Simulation summary

* CrRuB2O6 in R-3, temperature: 300: HSE (remark: without scattering by spins) lattice thermal conductivity along the most conductive direction at room temperature from the Boltzmann transport equation with HSE06 48.03 W m-1 K-1, direction-averaged LTC in the isotopically pure limit at room temperature (phonon BTE at the HSE06 level) 47.01 W m-1 K-1, lattice thermal conductivity along the a axis at room temperature from the Boltzmann transport equation with HSE06 48.03 W m-1 K-1, phononic thermal conductivity κph parallel to the crystallographic b axis at room temperature from the BTE at the HSE06 level 48.03 W m-1 K-1, lattice thermal cond. κ_latt ∥ c (T = 300 K, HSE06, Boltzmann eq.) 38.76 W m-1 K-1
* Ag(C3H4N2)2(BF4) in P-1: r2SCAN+D4 bulk modulus K 11 GPa
* PbSn2GeTe4 in Cm, temperature: 600, bands: hse06, carriers: holes, doping: 19: r2SCAN's bands fitted to HSE06's (with spin-orbit coupling) electronic band gap used (HSE06 hybrid functional, spin-orbit effects included) 0.41 eV
* Ba4Ga5AlO12Te in I-4, temperature: 300: Boltzmann equation in the hybrid HSE06 direction-averaged lattice thermal conductivity κ_lat at room temperature from the HSE06 phonon BTE 1.72 W m-1 K-1, HSE06 Boltzmann-transport lattice thermal conductivity κl along the poorest-conducting direction at room temperature 1.71 W m-1 K-1, ratio of maximum to minimum directional lattice thermal conductivity at room temperature from the Boltzmann transport equation with HSE06 1.01, mean fractional phonon linewidth ⟨Γ/ω⟩ at room temperature from HSE06 3.6 %, wave-like tunneling fraction of κL at room temperature from the Boltzmann transport equation with HSE06 19.81 %
* TiTe2 in R3m: r2SCAN+rVV10 magnetic moment per atom 0.00 μB per atom
* Al2Ga2GeO8 in C2/m, temperature: 300: Boltzmann equation in the hybrid HSE06 orientation-averaged phonon thermal conductivity at room temperature calculated with the HSE06 hybrid functional 21.9 W m-1 K-1, HSE06 Boltzmann-transport lattice thermal conductivity κl along the poorest-conducting direction at room temperature 13.13 W m-1 K-1, ratio of maximum to minimum directional lattice thermal conductivity at room temperature from the Boltzmann transport equation with HSE06 2.61, phonon ⟨Γ/ω⟩ at room temperature (HSE06, BTE) 1.00 %, wave-like tunneling fraction of κL at room temperature from the Boltzmann transport equation with HSE06 1.67 %
* Sn3ZnMgO8 in P63mc, temperature: 300: Boltzmann equation in the hybrid HSE06 orientation-averaged phonon thermal conductivity at room temperature calculated with the HSE06 hybrid functional 10.9 W m-1 K-1, HSE06 Boltzmann-transport lattice thermal conductivity κl along the poorest-conducting direction at room temperature 6.84 W m-1 K-1, ratio of maximum to minimum directional lattice thermal conductivity at room temperature from the Boltzmann transport equation with HSE06 1.90, phonon ⟨Γ/ω⟩ at room temperature (HSE06, BTE) 1.40 %, wave-like tunneling fraction of κL at room temperature from the Boltzmann transport equation with HSE06 3.26 %
* Ag3VTe4 in P-43m: HSE calculated band gap 1.19 eV
* Zr2CO in C2/c: linear response in r2SCAN λep 0.51
* Pd3Cu2O5 in Cccm, temperature: 300: Boltzmann equation in r2SCAN+U average frequency-normalised phonon broadening at room temperature from r2SCAN+U Boltzmann transport calculations 0.49 %, proportion of κ_lat due to intermode phonon tunnelling at room temperature (Boltzmann transport, r²SCAN+U) 1.19 %
* In2CaSbAs in P-3m1: a learned potential, on a structure that the potential relaxed and DFT didn't volume of the MLFF-optimized structure without DFT optimization 28.66 Å3/atom, energy of formation ΔEf from a machine-learned interatomic potential at the geometry optimized with that potential rather than DFT -0.591 eV atom⁻¹, ΔE_MLIP vs. competing phases (MLIP-relaxed, not DFT-relaxed) 21 meV atom⁻¹
* NOF3 in R3m: HSE06+D3 V/N 16.9 Å3/atom
* Hf4Sc2C7 in I4/mmm: r²SCAN bulk modulus K 200 GPa
* HfOSe in P213: HSE calculated band gap 3.40 eV
* V6Hf3LaSr8O27 in P-31m: r²SCAN V/N 12.2 Å3/atom
* AlY2Si in Amm2: GGA-PBEsol shear modulus 54 GPa, E 133 GPa
* InAu2Dy2 in P4/mbm: r²SCAN bulk modulus K 92 GPa
* ThRu3C in Pm-3m: r2SCAN+rVV10 shear modulus 115 GPa, E 299 GPa
* Tl2PdAs4Se6S2 in Cm: Boltzmann equation in r2SCAN+rVV10 Wigner coherence term as a fraction of the total lattice thermal conductivity at room temperature (r2SCAN, Boltzmann transport) 46.73 %, ratio of κL in the most conductive direction to that in the least conductive at room temperature (Boltzmann transport, r²SCAN) 2.08, κ_lat along the lowest-conductivity axis (T = 300 K, BTE, r²SCAN) 0.18 W m-1 K-1, average phonon linewidth-to-frequency ratio at room temperature from the Boltzmann transport equation with r2SCAN 6.24 %, direction-averaged lattice thermal conductivity κL at room temperature from dispersion-corrected r2SCAN 0.28 W m-1 K-1
* Cs14Rb4O7 in P-3, (12-32) surface: r²SCAN surface formation energy 0.11 J m-2
* PtI2 in Cmce: HSEsol calculated band gap 0.48 eV
* Be2NbC2 in P-3m1: r²SCAN shear modulus 231 GPa, E 531 GPa
* ThYO2N (01-12) in P3m1: r²SCAN (remark: may be polar) surface formation energy 1.46 J m-2
* OsSb2 in Pnnm, temperature: 300, bands: hse06, carriers: electrons, doping: 19: strained cells' stresses (r2SCAN) longitudinal modulus CL as entered in AMSET 271 GPa
* NiFeB2 in Pmn21, double counting: fixed, bands: r2scan, kelvin: 600: r2SCAN+DMFT at 600 K with a fixed double counting relative change in resistivity for a tenfold reduction in the assumed scattering rate 61 %
* CaSe2 in Pa-3, (511) surface: r²SCAN surface formation energy 0.51 J m-2
* Sc3B4Se in P-6m2: GGA-PBEsol magnetic moment per atom 0.00 μB per atom
* Al3Re4 in I4/mmm: r²SCAN V/N 14.2 Å3/atom
* VTiO4 in P-421m: r2SCAN+U frequency of the lowest Γ-point optical mode -63 cm-1
* zincblende GeSi, temperature: 300: Boltzmann equation in the hybrid HSE06 orientation-averaged phonon thermal conductivity at room temperature calculated with the HSE06 hybrid functional 136.0 W m-1 K-1, HSE06 Boltzmann-transport lattice thermal conductivity κl along the poorest-conducting direction at room temperature 135.99 W m-1 K-1, ratio of maximum to minimum directional lattice thermal conductivity at room temperature from the Boltzmann transport equation with HSE06 1.00, phonon ⟨Γ/ω⟩ at room temperature (HSE06, BTE) 0.15 %, wave-like tunneling fraction of κL at room temperature from the Boltzmann transport equation with HSE06 0.23 %
* AlNbO3 in P-6m2: r2SCAN+rVV10 V/N 10.1 Å3/atom
* Mn2Co4AlSn in R-3m, double counting: fixed, bands: r2scan, kelvin: 600: r2SCAN+DMFT at 600 K with a fixed double counting relative change in resistivity for a tenfold reduction in the assumed scattering rate 17 %, paramagnetic-state power factor at 600 K from dynamical mean-field theory 0.2 μW/(cm K²), paramagnetic-state electron thermal conductivity at 600 K from dynamical mean-field theory 8.5 W m-1 K-1